Computed values

| Compound | Symmetry | Case | Theory | Result |
|---|---|---|---|---|
| CrMn3NaTe5 | Ama2, orthorhombic | - | DFT-r2SCAN | magnetic moment 0.00 Bohr magnetons per atom |
| ZrTaCo2 | Pmmn | - | DFT-PBEsol | ρ_calc 10.99 g/cm³; energy above the convex hull of competing phases 28 meV/atom; total DOS at the Fermi energy 0.88 per eV per atom |
| Ba3Y2P4 | R3 | - | DFT-r2SCAN | ρ_calc 4.41 g/cm³; energy above the convex hull of competing phases 193 meV/atom; cohesive energy per atom 4.43 eV atom⁻¹ |
| GeMn2Se6Ta | Pm, monoclinic | - | r²SCAN+rVV10 | formation energy -0.71 eV atom⁻¹ |
| AlO4Ru | P2/c, monoclinic | - | DFT-r2SCAN | atomic volume 9.6 A^3/atom |
| HgNb2O6 | Pbcn | - | r²SCAN+rVV10 | ρ_calc 7.04 g/cm³; energy above the convex hull of competing phases 6 meV/atom; cohesive energy per atom 5.87 eV atom⁻¹ |
| TiP2S6 | Fdd2 | - | r²SCANh | formation energy -0.72 eV atom⁻¹ |
| Ag6BaF24K4 | I4, tetragonal | - | DFT-HSE06 | calculated band gap with SOC 1.42 eV |
| As3Co2La | Amm2, orthorhombic | - | r²SCAN+rVV10 | site magnetic moment (max.) 1.02 μB; J_s 0.00 T; Fermi-level spin polarization magnitude 0.00 %; lowest energy among non-FM spin configurations, referenced to FM -48 meV per magnetic atom |
| Ca2O7RuSb | Imma, orthorhombic | transition: Néel | HSE06 fit to orders | mean-field Néel temperature T_N from HSE06 energy mapping 59 K; Curie–Weiss temperature Θ_CW from a spin-model fit to HSE06 energies of magnetic orders -79 K; width of the magnon spectrum from mapping HSE06 energies of magnetic orders onto a spin model 11 meV; magnon speed from a fit to HSE06 energies of magnetic configurations 7.7 km s⁻¹ |
| MoS | Pm, monoclinic | - | r²SCAN+rVV10 | formation energy -0.70 eV atom⁻¹ |
| ReN | F-43m | - | DFT-r2SCAN | atomic volume 12.0 A^3/atom |